r2SCAN gives Mg$_{2}$ZrO$_{4}$ (space group C2/m, monoclinic) a magnitude of the Zr quadrupole coupling constant of 58.5 MHz and a position of the highest-frequency peak in the zirconium NQR spectrum of 16.6 MHz.
r2SCAN gives SrGa$_{2}$Al$_{2}$ (space group I4/mmm, tetragonal) a magnitude of the Ga quadrupole coupling constant of 2.72 MHz, a position of the highest-frequency peak in the gallium NQR spectrum of 1.36 MHz, an Al-site V$_{zz}$ of -1.60 ×10²¹ V/m², an EFG asymmetry parameter η at the Al site of 0.00, a magnitude of the Al quadrupole coupling constant of 5.68 MHz and a position of the highest-frequency peak in the aluminum NQR spectrum of 1.70 MHz.
r2SCAN+rVV10 gives SrLaAuSe$_{3}$ (space group Pnma, orthorhombic) a magnitude of the La quadrupole coupling constant of 11.3 MHz and a position of the highest-frequency peak in the lanthanum NQR spectrum of 2.43 MHz.
r2SCAN gives LiBaScSe$_{3}$ (space group Cmcm, orthorhombic) a magnitude of the Ba quadrupole coupling constant of 12.1 MHz, a position of the highest-frequency peak in the barium NQR spectrum of 6.13 MHz, a Sc-site V$_{zz}$ of 0.62 ×10²¹ V/m², an EFG asymmetry parameter η at the Sc site of 0.15, a magnitude of the Sc quadrupole coupling constant of 3.28 MHz and a position of the highest-frequency peak in the scandium NQR spectrum of 0.701 MHz.
r2SCAN+rVV10 gives CsLuCuSe$_{3}$ (space group P2$_{1}$/m, monoclinic) a magnitude of the Lu quadrupole coupling constant of 373 MHz, a position of the highest-frequency peak in the lutetium NQR spectrum of 79.9 MHz, a Cu-site V$_{zz}$ of -5.22 ×10²¹ V/m², an EFG asymmetry parameter η at the Cu site of 0.41, a magnitude of the Cu quadrupole coupling constant of 27.8 MHz and a position of the highest-frequency peak in the copper NQR spectrum of 14.3 MHz.
r2SCAN+rVV10 gives RbKRu$_{2}$S$_{4}$ (space group C2, monoclinic) a magnitude of the K quadrupole coupling constant of 0.993 MHz and a position of the highest-frequency peak in the potassium NQR spectrum of 0.500 MHz.
r2SCAN+rVV10 gives K6Na3GaSb4 (space group P63/mmc) a magnitude of the Na quadrupole coupling constant of 0.993 MHz, a position of the highest-frequency peak in the sodium NQR spectrum of 0.568 MHz, a Ga-site V$_{zz}$ of 12.2 ×10²¹ V/m², an EFG asymmetry parameter η at the Ga site of 0.00, a magnitude of the Ga quadrupole coupling constant of 50.3 MHz and a position of the highest-frequency peak in the gallium NQR spectrum of 25.1 MHz.
r2SCAN predicts that InGeNbO$_{6}$ (space group P4$_{2}$nm, tetragonal) has a magnitude of the Ge quadrupole coupling constant of 9.43 MHz, a position of the highest-frequency peak in the germanium NQR spectrum of 1.44 MHz, a Nb-site V$_{zz}$ of 2.18 ×10²¹ V/m², an EFG asymmetry parameter η at the Nb site of 0.30, a magnitude of the Nb quadrupole coupling constant of 16.9 MHz and a position of the highest-frequency peak in the niobium NQR spectrum of 2.79 MHz.
r2SCAN gives LaBO3 (space group Pnma) a magnitude of the B quadrupole coupling constant of 2.65 MHz and a position of the highest-frequency peak in the boron NQR spectrum of 1.33 MHz.
r2SCAN+U predicts that Sr$_{2}$CaCu$_{3}$O$_{6}$ (space group P4/mmm, tetragonal) has a magnitude of the Ca quadrupole coupling constant of 2.04 MHz and a position of the highest-frequency peak in the calcium NQR spectrum of 0.437 MHz.
r2SCAN predicts that Hf$_{8}$MnCo$_{2}$ (space group C2/m, monoclinic) has a magnitude of the Co quadrupole coupling constant of 46.5 MHz and a position of the highest-frequency peak in the cobalt NQR spectrum of 9.35 MHz.
r2SCAN+U predicts that SrCoP$_{2}$O$_{7}$ (space group P2$_{1}$/c, monoclinic) has a magnitude of the Co quadrupole coupling constant of 85.2 MHz and a position of the highest-frequency peak in the cobalt NQR spectrum of 16.7 MHz.
r2SCAN+rVV10 gives KCaTbBr$_{6}$ (space group P$\bar{3}$1c, trigonal) a magnitude of the Ca quadrupole coupling constant of 0.168 MHz, a position of the highest-frequency peak in the calcium NQR spectrum of 0.036 MHz, a Br-site V$_{zz}$ of -7.69 ×10²¹ V/m², an EFG asymmetry parameter η at the Br site of 0.66, a magnitude of the Br quadrupole coupling constant of 57.4 MHz and a position of the highest-frequency peak in the bromine NQR spectrum of 30.7 MHz.
r2SCAN predicts that BiInRuO$_{6}$ (space group P$\bar{3}$1c, trigonal) has a magnitude of the In quadrupole coupling constant of 109 MHz, a position of the highest-frequency peak in the indium NQR spectrum of 18.1 MHz, a Ru-site V$_{zz}$ of 0.41 ×10²¹ V/m², an EFG asymmetry parameter η at the Ru site of 0.00, a magnitude of the Ru quadrupole coupling constant of 4.53 MHz and a position of the highest-frequency peak in the ruthenium NQR spectrum of 1.36 MHz.
r2SCAN predicts that double perovskite NaLa$_{2}$OsO$_{6}$ has a magnitude of the La quadrupole coupling constant of 58.2 MHz and a position of the highest-frequency peak in the lanthanum NQR spectrum of 12.4 MHz.
r2SCAN gives MgIr$_{2}$Ge (space group Cmcm, orthorhombic) a magnitude of the Ge quadrupole coupling constant of 40.0 MHz and a position of the highest-frequency peak in the germanium NQR spectrum of 6.39 MHz.